Simulation summary

| Formula | Symmetry | System | Theory | Remark | Result |
|---|---|---|---|---|---|
| Pd2 Si2 Y1 | - | (100) thin film, about 8 Å thick, with Pt for the outermost Pd | optB86b-vdW | - | vacuum work function 4.47 eV |
| Pd4 Si3 Sr2 Zn1 | #115 | Si-site Ga (5-fold site), 6.67% Ga | TM | - | DOS within ~0.4 eV of EF 0.512 states/eV per atom |
| Cu1 Ga1 Zn3 | #63 | - | PET-MAD-S 1.6 (machine-learned potential) | - | G_VRH 42.37 GPa; Hill Young's modulus EH 109.4 GPa; Poisson's ratio νH in the Hill approximation 0.291; polycrystalline longitudinal sound velocity 4.341 km/s; polycrystalline transverse sound velocity 2.357 km/s; ΘD (elastic) 322.2 K |
| Ba1 O3 Ti1 | #15 | (001) slab, 11.9 Å film | GGA-PBEsol | - | ionisation energy 5.62 eV |
| Al1 Ta2 W1 | #123 | Al-site Ge, 1 in 8 | MACE-MPA-0 (machine-learned potential) | - | substitution energy -0.04 eV |
| Sn1 Ta3 | #123 | Sn-site Bi, 1 in 8 | HISS | - | DOS within ~0.4 eV of EF 0.526 states/eV per atom |
| ordered Mg0.5Zn0.5O | #51 | (100) slab, 14.8 Å film | r2SCAN+D4 | - | ionisation energy 5.31 eV |
| ZrPtSi | P63mc | neutral Si vacancy, 36-atom cell | r2SCAN meta-GGA | - | DOS within ~0.4 eV of EF 0.297 states/eV per atom |
| ScPd7Ga2 | I4/mmm | (100) surface, 4.0 Å film | r2SCAN meta-GGA | doubtful | DOS within ~0.2 eV of EF 0.453 states/eV per atom |
| Ca3Cu4 | R-3 | neutral Ca interstitial, 28-atom cell | r2SCAN meta-GGA | doubtful: the cell, or its vacuum, may be too small for this result | DOS within ~0.4 eV of EF 0.493 states/eV per atom |
| Ge1 Nb5 | #65 | (010) slab, 13.5 Å film | r2SCAN+SOC | - | DOS within ~0.2 eV of EF 1.038 states/eV per atom |
| Ga4 La3 Pt4 | #12 | - | GGA-PBEsol | - | DOS within ~0.4 eV of EF 0.493 states/eV per atom |
| O4 Sn1 V1 | #109 | (110) slab, 4.6 Å film | HSE06 hybrid DFT | - | largest on-site spin moment 0.802 μB |
| γ-InSe | #160 | - | rVV10 | - | cell volume per atom 30.6 A^3/atom |
| Hf3 S1 Se9 Zr2 | #8 | 2D sheet, 1 layer | rVV10 | - | ionisation energy 5.74 eV |
| AuO | I41/a | (110) surface, 9.6 Å film | HSE06 hybrid DFT | - | calculated energy band gap 0.45 eV |
| Na1 Rh1 Se2 | #166 | (11-20) slab, 5.7 Å film | TM | - | vacuum work function 4.21 eV |
| N1 Sc2 | #141 | - | PET-OMAD-S (machine-learned potential) | - | G_VRH 66.26 GPa; Hill Young's modulus EH 165.2 GPa; elastic stiffness coefficient c11 228.9 GPa; elastic stiffness coefficient c12 56.07 GPa; elastic stiffness coefficient c13 60.90 GPa; elastic stiffness coefficient c33 171.0 GPa |
| Ti2CoIn | P-1 | - | r2SCAN meta-GGA | - | DOS within ~0.4 eV of EF 0.801 states/eV per atom |
| ordered Hf2In0.5Ga0.5 | #124 | neutral In self-interstitial, 24-atom cell, from the pure elements | GGA-PBEsol | - | formation energy 3.23 eV |
| Cu3 Si1 | #221 | (311) slab, 9.7 Å film | GGA-PBEsol | - | surface energy per unit area 1.64 J m-2 |
| Au1 Cu1 Pt4 | #123 | - | r2SCAN+SOC | doubtful: it includes the strain energy of another functional's geometry | enthalpy of formation -0.02 eV per atom |
| Co2 Ir1 Ni1 | #187 | (11-20) slab, 3.9 Å film | r2SCAN meta-GGA | - | net spin moment 1.50 μ_B/atom |
| Heusler ZrCo2Al | - | - | DFT-LDA | - | DOS within ~0.2 eV of EF 0.561 states/eV per atom; average vF 3.109 10⁵ m/s; DOS spin polarization near EF 42.59 %; largest on-site spin moment 0.507 μB |
| Ca1 Se6 Y5 | #12 | (010) slab, 6.0 Å film | r2SCAN meta-GGA | - | vacuum work function 2.73 eV |
| ordered SnS1.2Se0.8 | #156 | neutral vacant Sn site (site 1 of 5), 45-atom cell | rVV10 | - | calculated occupied-unoccupied gap 0.028 eV |
| As3 Nb2 P5 Ta2 | #1 | - | GGA-PBEsol | - | polycrystalline transverse sound velocity 3.744 km/s; ΘD (elastic) 485.6 K |
| Fe1 Ti4 | #87 | (100) slab, 14.1 Å film | DFT-LDA | doubtful: it includes the strain energy of another functional's geometry | surface energy per unit area 2.46 J m-2 |
| RhCo3 | Pm-3m | (311) surface, 6.5 Å film | BLYP | - | DOS within ~0.2 eV of EF 1.313 states/eV per atom; DOS spin polarization near EF -57.65 %; largest on-site spin moment 1.881 μB |
| Cu1 O1 Se1 Y1 | #129 | Cu-site Ni, 1 in 8 | r2SCAN+rVV10 | - | total magnetic moment per cell 1 μB; largest on-site spin moment 0.722 μB |
| Ni2 Pd1 Sn4 | #12 | (001) slab, 5.1 Å film | GGA-PBEsol | doubtful | DOS within ~0.2 eV of EF 0.654 states/eV per atom |
| Au5 Ga1 Sc6 | #12 | neutral interstitial N atom, 36-atom cell, from the pure elements | HSE06 hybrid DFT | doubtful: it includes the strain energy of another functional's geometry | formation energy -1.23 eV |